Simulation summary

| Crystal | Space group | Case | Method | Result |
|---|---|---|---|---|
| Nb3B4 | Immm | under biaxial strain of -0.8% in the (100) plane | MACE-MPA-0 (machine-learned potential) | elastic strain energy 2.624 meV/atom; mean in-plane stress (negative in compression) -5.025 GPa |
| In3AlN4 | P-43m | +2% biaxial strain in (001), no Poisson relaxation | PET-MAD-S 1.6 (machine-learned potential) | elastic strain energy 11.29 meV/atom; mean in-plane stress (negative in compression) 6.153 GPa |
| silver aluminate | P63/mmc | under uniaxial strain of +1% in the [0001] direction | LDA | elastic strain energy 1.696 meV/atom; uniaxial tensile stress (negative in compression) 5.084 GPa |
| LiNbO3-type ZnTiO3 | R3c | -4.5% uniaxial strain along [0001] | PET-OMAD-S+D3(BJ) (machine-learned potential) | elastic strain energy 12.57 meV/atom; uniaxial tensile stress (negative in compression) -9.133 GPa |